{"formula": "C", "sg": "Fd-3m", "case": "Pd on C's site, charge +2", "xc": "PBEsol", "remark": "from a small supercell, whose images affect the defect strongly", "nearest-neighbor Pd–C distance (4 C atoms) [Å]": 1.84, "harmonic palladium–carbon stretch constant for the 4 closest carbon atoms [eV/Å²]": 25.5}